Simulation summary

The (1 0 0) surface plane of Cs2CeO3 (space group Cmc21, orthorhombic) was studied in DFT-r2SCAN, where its surface energy per unit area equals 0.31 J/m².
The (001) surface of Sr3Sc2O5Se (space group P4/mmm) was studied in DFT-r2SCAN, where its surface energy per unit area equals 0.66 J/m².
Within r2SCAN+rVV10, the (1 0 0) surface plane of BaAu2S2 (space group I41/amd, tetragonal) is found to have a surface energy per unit area of 0.61 J/m².
Within DFT-r2SCAN, the (1 -2 0) surface plane of BaHf7AsO16 (space group P1, triclinic) is found to have a surface energy per unit area of 0.89 J/m².
The (2 2 1) surface plane of Zr3TaN2 (space group Cmcm, orthorhombic) was studied in DFT-r2SCAN, where its surface energy per unit area equals 2.49 J/m².
The (0 0 1) surface plane of Y4C5 (space group P2/m, monoclinic) was studied in DFT-r2SCAN, where its surface energy per unit area equals 1.43 J/m².
Within DFT-r2SCAN, the (1 -1 1) surface plane of Lu11Y12TaO26(O2)11 (space group P1, triclinic) is found to have a surface energy per unit area of 1.10 J/m².
Within DFT-r2SCAN, the (221) surface of CuBC4N4 (space group P-43m) (remark: perhaps lowered by a distortion) is found to have a surface energy per unit area of 0.36 J/m².
Within DFT-r2SCAN, the (1 0 0) surface plane of Ta3MoCo2 (space group Fmm2, orthorhombic) (non-spin-polarized) is found to have a surface energy per unit area of 3.06 J/m².
Within r2SCAN+rVV10, the (1 0 0) surface plane of CuHg2Te3 (space group Imm2, orthorhombic) is found to have a surface energy per unit area of 0.39 J/m².
Within r2SCAN+D4, the (0 4 1) surface plane of HfTe5 (hafnium pentatelluride) (space group Cmcm, orthorhombic) is found to have a surface energy per unit area of 0.19 J/m².
Within DFT-r2SCAN, the (2 2 1) surface plane of Pd3Bi (space group Pmma, orthorhombic) is found to have a surface energy per unit area of 1.04 J/m².
The (21-31) surface plane of UCo4B (space group P6/mmm, hexagonal) was studied in DFT-r2SCAN, where its surface energy per unit area equals 2.44 J/m².
The (0 0 1) surface plane of Cu8InSn3S12 (space group P1, triclinic) was studied in DFT-r2SCAN, where its surface energy per unit area equals 0.36 J/m².
Within DFT-PBEsol, the (10-14) surface plane of Sc8Ti9WB36 (space group R-3m, rhombohedral) is found to have a surface energy per unit area of 3.62 J/m².
Within DFT-r2SCAN, the (01-18) surface plane of Zr2GeTe (space group R3m, rhombohedral) is found to have a surface energy per unit area of 1.05 J/m².
Within DFT-r2SCAN, the (2 0 1) surface plane of low tridymite (silicon dioxide) (space group Cc, monoclinic) (remark: may be polar) is found to have a surface energy per unit area of 2.40 J/m². Experiment gives SiO2 (amorphous) a mean surface energy of 0.259 J/m² (296 K, surface in air, HF solution calorimetry).
Within DFT-r2SCAN, the (2 1 1) surface plane of CoRu2B2 (space group P4/mbm, tetragonal) is found to have a surface energy per unit area of 2.42 J/m².
Within DFT-r2SCAN, the (1 0 -1) surface plane of Rb3TlO3 (space group P21/c, monoclinic) is found to have a surface energy per unit area of 0.37 J/m².
Within r2SCAN+rVV10, the (100) surface of tetragonal TlInTe2 (space group I4/mcm) is found to have a surface energy per unit area of 0.31 J/m².
Within DFT-r2SCAN, the (21-31) surface of AlTa11N12 (space group R32) is found to have a surface energy per unit area of 2.72 J/m².
Within DFT-r2SCAN, the (1 1 1) surface plane of filled β-Mn-type Mo3Ni2N (non-spin-polarized) is found to have a surface energy per unit area of 2.86 J/m².
The (10-11) surface plane of Co3Al3Si (space group R-3m, rhombohedral) was studied in DFT-r2SCAN, where its surface energy per unit area equals 1.78 J/m².
The (3 3 1) surface plane of Rh2NiSn (space group Fm-3m, cubic) was studied in DFT-r2SCAN, where its surface energy per unit area equals 1.79 J/m².
The (102) surface of BiCuOS (space group P4/nmm) was studied in r2SCAN+rVV10, where its surface energy per unit area equals 0.73 J/m².
Within DFT-r2SCAN, the (1 3 0) surface plane of ZrSnO3 (space group I4/m, tetragonal) (remark: perhaps lowered by a distortion) is found to have a surface energy per unit area of 0.26 J/m².
Within DFT-r2SCAN, the (0 2 1) surface plane of Fe6Ga5 (space group C2/m, monoclinic) is found to have a surface energy per unit area of 1.75 J/m².
The (023) surface of Ti4ZnN2 (space group Cmcm) was studied in DFT-r2SCAN, where its surface energy per unit area equals 2.17 J/m².
The (0 0 1) surface plane of Pd5Sn2 (space group Pnma, orthorhombic) was studied in DFT-r2SCAN, where its surface energy per unit area equals 1.06 J/m².
The (1 1 2) surface plane of Ga4GeSb2Te (space group I-4, tetragonal) was studied in r2SCAN+rVV10, where its surface energy per unit area equals 0.82 J/m².
Within DFT-r2SCAN, the (1 1 1) surface plane of FeCoB (space group Fmmm, orthorhombic) is found to have a surface energy per unit area of 2.70 J/m².
The (1 0 0) surface plane of FeNbTe3 (space group P21/m, monoclinic) was studied in DFT-r2SCAN, where its surface energy per unit area equals 0.05 J/m².